Simulation summary

Crystal; Symmetry; System; Theory; Result
TaWRu3Co3 intermetallic; P4mm; (001)-plane biaxial strain: -1.5%; optB88-vdW; average volume per atom 13.0 Å3/atom
cadmium titanium antimonide CdTiSb2; R3m; -; PET-OMAD-S (machine-learned potential); formation energy 0.09 eV/atom